At the LAK on r²SCAN geometries level, an O atom (bonded to 3 Ga; 3.45 Å from the defect) at an O vacancy holding one H (charge -1; as H on metal; the missing O was bonded to 2 Ga and 1 Zn; nearest metals Ga at 1.6 Å, Zn at 1.8 Å, Ga at 3.1 Å, Zn at 3.4 Å and Ga at 3.5 Å) in amorphous gallium-zinc oxide (2:1 Ga:Zn) (remark: such values missed their lab check; a learned potential made the glass; metals trap two of the electrons) shows a C_Q (e²qQ/h) of ¹⁷O of 5.55 MHz. At the ωB97M-V//ωB97X-D3(BJ) level, gaseous Mo(CO)5(SMe2) (name: pentacarbonyl(dimethyl sulfide)molybdenum) shows a molybdenum 4d content of the orbital vacated by vertical electron removal of 65 %, an oxygen 2p content of the orbital vacated by vertical electron removal of 17 %, a carbon 2p content of the orbital vacated by vertical electron removal of 12 % and an RMS radius of the vertically ionized orbital of 1.9 Å. At the r²SCAN level, an O atom (bonded to 3 Ga; 2.68 Å from the defect) at an O vacancy (charge 0; the missing O was bonded to 3 Ga; nearest metals Ga at 1.3 Å, Ga at 1.4 Å, Ga at 3.0 Å, Ga at 3.2 Å and Ga at 3.5 Å) in amorphous gallium-zinc oxide (5:1 Ga:Zn) (remark: such values missed their lab check; a learned potential made the glass; includes a lasting rearrangement of the glass) shows a C_Q (e²qQ/h) of ¹⁷O of 6.11 MHz and a quadrupole asymmetry parameter η of 0.31. At the GGA-PBEsol level, monoclinic P21/c HfO2 with 12.5% cation-site Y doping and 3.12% of O sites vacant for charge compensation (in-plane lattice fixed to the polar phase's (001) plane at -2% biaxial strain, most stable orientation of this phase, one Hf28Y4O62 special quasirandom structure) (remark: not checked against measurements) shows a relative energy (polar Pca2_1 film = 0) of -16.7 meV per formula unit.